| Crystal | Symmetry | System | Method | Remark | Electron affinity [eV] |
|---|---|---|---|---|---|
| orthorhombic ZnTa2O6 (100) surface | Imm2, no. 44 | 5.6 Å slab | DFT (r2SCAN) | - | 2.9 |
| EuI2 | P21/c | (010) surface, 8.1 Å film | HISS | - | 1.6 |
| ScOCl | - | Te atom occupying a Cl lattice site (Te_Cl) in a sheet, on 1 of 8 sublattice sites | HISS | doubtful | 5.4 |
| cubic AuBiTe (001) surface | P213, no. 198 | 3.4 Å slab | HSE12s | - | 4.4 |